Calculated properties

compound	symmetry	case	experiment	functional	calculated E_gap [eV]
Ba2CaHf3O9	Amm2, #38	+2.4% uniaxial strain along [100]	-	HSE06@PBE	5.33
Cd6SeSTe4	C222, #21	-	-	HSE06@PBE	1.21
HfSnSi2O8	P3, #143	-	-	HSE06@PBE	5.16
HfTi3Si4	P21/m	-	-	r²SCAN+rVV10	0.00
Ta2AlNi	Pmm2, #25	at 8 GPa	-	LDA	0.00
PtIrGeSi	Pmn21	-	-	LAK	0.00
InGaZnO4	R3m	-0.8% biaxial strain in the (0001) plane	unstrained InGaZnO4 (R-3m): band gap = 3.5 eV (single crystal)	HSEsol	2.70
InB2AlN4	P3m1	-	-	HSE06@PBE	1.80
Ga2NP	Pm, #6	+2% biaxial strain in the (100) plane	-	r2SCAN	0.00
ordered Ge0.5Si2.5N4	Pm, #6	-1.5% biaxial strain in the (001) plane	-	HSE06@PBE	5.72
CrFePt2	Pmmm, #47	-	-	r2SCAN	0.00
Mg5ZnO6	C2/m, #12	-2.4% uniaxial strain along [100]	-	HSE06@PBE	5.56